Computed values

Q: What does PBEsol give for the (010) facet of AsNb$_2$Ni (P2$_1$/m, no. 11) (7.2 Å film)?
A: The DOS within ~0.2 eV of E$_F$ is 0.958 states/eV per atom.